DFT results

Task: estimate the HSE06@PBE result for a 2D slab of ordered In0.5Ga0.5S0.5Se0.5 in Cm (1 layer thick).
Answer: electron affinity 3.35 eV

Task: estimate the DFT (PBEsol) result for Ca3MgS2O2 in Cmmm.
Answer: transverse speed of sound in a polycrystal 4.245 km/s and elastic Debye temperature 537.7 K

Task: estimate the DD-r²SCANH result for ScInN2 in C2/c.
Answer: calculated widest gap near the Fermi level 2.949 eV and calculated gap between filled and empty levels 2.949 eV

Task: estimate the HSE06 hybrid DFT result for a film, in (001) orientation, of copper(II) orthovanadate (Cu3V2O8) (~12 Å thick, outermost O replaced by S) (remark: doubtful).
Answer: largest spin moment on one atom 0.960 μB

Q: What does MS0 give for a neutral O interstitial in KMo6S8 in R-3 (30-atom cell)?
A: The density of states within about 0.4 eV of the Fermi level is 0.463 states/eV per atom.

Q: What does DFT (PBEsol) give for the (001) facet of Au4Si in C2221 (film thickness 3.9 Å)?
A: The density of states within about 0.2 eV of the Fermi level is 0.281 states/eV per atom.

Task: estimate the HSE06 hybrid DFT result for Fe substituting for Pd in a sheet of PdGeS3 (1-in-4 replacement) (remark: doubtful).
Answer: ionization energy 5.80 eV

Task: estimate the HISS result for a (110) film of Y4AgAl3 (about 10 Å thick, with Cd for the outermost Al).
Answer: work function 3.61 eV

Q: What does WC give for the (001) facet of ordered Rb0.5Li0.5Br in P4/nmm (film thickness 9.6 Å)?
A: The ionization energy is 5.70 eV.

Task: estimate the r²SCAN+D3(BJ) result for Cu2RhI6 in R-3.
Answer: density of states within about 0.4 eV of the Fermi level 0.844 states/eV per atom

Task: estimate the r2SCAN meta-GGA result for Te substituting for Se in Pd3Se4 in I41/amd (1 in 16).
Answer: substitution energy 0.07 eV

Q: What does DFT (PBEsol) give for As substituting for Cu in Ba2CuO3 in Immm (1 in 5)?
A: The substitution energy is -0.82 eV.